Calculated properties

Calculations on wurtzite Al$_{0.75}$Sc$_{0.25}$N:Hf with 6.25% cation-site substitution and 2.08% of cation sites vacant for charge compensation ((0001) film at +2% biaxial strain, one quasi-random Al32Sc12Hf3N48 cell, uniform polarization reversal through the layered hexagonal structure) with HSE06 on r²SCAN+rVV10 geometries (remark: not checked against measurements) yield a polarization reversal barrier of 100.4 meV per formula unit.